| formula | space group | theory | remark | result |
|---|---|---|---|---|
| Zr2Ir | #139 | DFT-PBEsol | - | electronic density of states near the Fermi level (within about 0.2 eV) 0.696 states/eV per atom; mean Fermi speed 4.061 10⁵ m/s; Drude plasma energy ħω_p averaged over directions 4.352 eV; basal-plane Drude plasma energy ħω_p 4.244 eV; ħω_p,c 4.560 eV; ρ0λ averaged over transport directions 11.55 10⁻¹⁶ Ω m² |
| C15 HfNi2 | Fd-3m | DFT-PBEsol | doubtful: two programs disagree under PBEsol | ρ0λ averaged over transport directions 14.49 10⁻¹⁶ Ω m² |
| Pb2CoZnO2Se2 | #156 | DFT-HSE06 | not the ground state | calculated band gap Eg 2.01 eV |
| Ta2Ti2GeSi | P4mm | DFT-r2SCAN | - | ρ 9.770 g/cm3; average nearest-neighbor distance ⟨dNN⟩ 2.610 Å; unit-cell parameter a 3.613 Å; c lattice constant 7.268 Å; average of the 8 shortest interatomic distances from the Ti site 2.595 Å |